Simulation summary

We ran r2SCAN+rVV10 on Re2PCl13 in No. 11 and found that its volume is 25.7 Å³/atom.